splitting of surface-bound BN into adsorbed boron and nitrogen atoms on Ru(0001) by harmonic transition-state theory on r2SCAN+rVV10//rev-vdW-DF2 (remark: the same calculation in rev-vdW-DF2 missed its lab check on barriers) → log10 k_fwd (s⁻¹) at 200 °C 1.9, log10 k_fwd (s⁻¹) at 300 °C 3.8, log10 k_fwd (s⁻¹) at 400 °C 5.2, lg(k_rev/s⁻¹) at 300 °C, site-normalised, unit coverages -0.3
the reaction NH2N* → NHN* + H* on Rh(211) by harmonic transition-state theory on RPBE//rev-vdW-DF2 → log10 k_fwd (s⁻¹) at 200 °C 7.2, log10 k_fwd (s⁻¹) at 300 °C 8.1, log10 k_fwd (s⁻¹) at 400 °C 8.7, lg(k_rev/s⁻¹) at 300 °C, site-normalised, unit coverages 6.3
CH2CHO(a) → CHCHO(a) + H(a) on the Mo(321) facet by harmonic transition-state theory on r2SCAN+rVV10//rev-vdW-DF2 (remark: the same calculation in rev-vdW-DF2 missed its lab check on barriers) → log10 k_fwd (s⁻¹) at 200 °C 8.9, log10 k_fwd (s⁻¹) at 300 °C 9.6, log10 k_fwd (s⁻¹) at 400 °C 10.2, lg(k_rev/s⁻¹) at 300 °C, site-normalised, unit coverages 3.8
the reaction WOCl4* + B* → WOCl3* + BCl* on W(110) by harmonic transition-state theory on r2SCAN+rVV10//rev-vdW-DF2 (remark: the same calculation in rev-vdW-DF2 missed its lab check on barriers; the barrier may be far too high, as the path may not begin at the reactant's lowest pose) → common logarithm of the rate constant of the forward reaction in s⁻¹ per site, at 200 °C and unit coverages 5.0, common logarithm of the rate constant of the forward reaction in s⁻¹ per site, at 300 °C and unit coverages 6.4, common logarithm of the rate constant of the forward reaction in s⁻¹ per site, at 400 °C and unit coverages 7.3, lg(k_rev/s⁻¹) at 300 °C, site-normalised, unit coverages 1.1
bond scission in SiI3CH3* giving CH3* and SiI3* on C49-TiSi2(021) terminated by Si atoms (lattice constants a < c < b) by harmonic transition-state theory on RPBE//rev-vdW-DF2 (remark: a lower path, on which other bonds change too, may exist; only an estimate, as no saddle converged; the reactant is unbound in this method, so this means little) → log10 k_fwd (s⁻¹) at 200 °C 2.4, log10 k_fwd (s⁻¹) at 300 °C 4.3, log10 k_fwd (s⁻¹) at 400 °C 5.6
the reaction SiHF3* → SiF3* + H* on Ir(111) by harmonic transition-state theory on optB88-vdW//rev-vdW-DF2 (remark: the same calculation in rev-vdW-DF2 missed its lab check on barriers; the path may rise further; it probably has a faster way to split; only an estimate, as no saddle converged) → log10 k_fwd (s⁻¹) at 200 °C 12.1, log10 k_fwd (s⁻¹) at 300 °C 12.1, log10 k_fwd (s⁻¹) at 400 °C 12.2, lg(k_rev/s⁻¹) at 300 °C, site-normalised, unit coverages 0.3, log10 of the reaction probability per incident gas molecule at 300 °C -0.7
reaction NiCp(NO)* → Ni(Cp)* + NO* on Ni/Si-terminated NiSi(010) (axes b < a < c) by harmonic transition-state theory on rev-vdW-DF2 (remark: this method missed its lab check on barriers) → log10 k_fwd (s⁻¹) at 200 °C 9.9, log10 k_fwd (s⁻¹) at 300 °C 10.5, log10 k_fwd (s⁻¹) at 400 °C 10.8, lg(k_rev/s⁻¹) at 300 °C, site-normalised, unit coverages 4.8, log10 of the reaction probability per incident gas molecule at 300 °C 0.0
the reaction Al(CH3CH(CH2)CH3)2(dmap)* → Al(CH3CH(CH2)CH3)2* + dmap* on Al/Ni-terminated NiAl(110), dmap: 1-dimethylamino-2-propoxide by harmonic transition-state theory on r2SCAN+rVV10//rev-vdW-DF2 (remark: the same calculation in rev-vdW-DF2 missed its lab check on barriers; only an estimate, as no saddle converged) → log10 k_fwd (s⁻¹) at 200 °C 4.5, log10 k_fwd (s⁻¹) at 300 °C 6.1, log10 k_fwd (s⁻¹) at 400 °C 7.2, lg(k_rev/s⁻¹) at 300 °C, site-normalised, unit coverages 7.8, log10 of the reaction probability per incident gas molecule at 300 °C 0.0